Compound, Space group, System, Functional, Result
H-LaBO3(11-1) surface, -, -, r2SCAN+rVV10, surface energy 0.80 J/m²
Zn2CuCa2P3, No. 194, -, an optimally tuned hybrid (PBE-based), tuned share of exact exchange at short range 21.0 %; spread of the Wannier function that it's tuned on 3.51 Å²
ZnYPO, No. 166, temperature: 300, HSE06, lattice thermal conductivity in its best direction at 300 K by the Boltzmann equation in HSE06 8.68 W/(m K); mean lattice thermal conductivity with one isotope of each element at 300 K by the Boltzmann equation in HSE06 7.92 W/(m K); share of the heat-carrying phonons' scattering that is by four-phonon collisions at 300 K by the Boltzmann equation in HSE06 6.4 %; free path beyond which half of the heat is carried at 300 K by the Boltzmann equation in HSE06 58.2 nm; lattice thermal conductivity along a at 300 K by the Boltzmann equation in HSE06 8.68 W/(m K); lattice thermal conductivity along b at 300 K by the Boltzmann equation in HSE06 8.68 W/(m K)
HfHoB4, No. 191, -, linear response in r2SCAN, electron-phonon coupling λ 0.28
Zr5HfSi4(120) surface, No. 83, -, r²SCAN, surface energy 2.24 J/m²
ZnCu2SiTe4, No. 121, -, "strained cells' levels (r2SCAN, without spin-orbit coupling)", electrons' deformation potential 4.3 eV
Pr3RuCl3, Pnma, -, r2SCAN+rVV10, formation energy -1.71 eV per atom
Sr4Se3, No. 221, -, r²SCAN, volume 35.0 Å³ per atom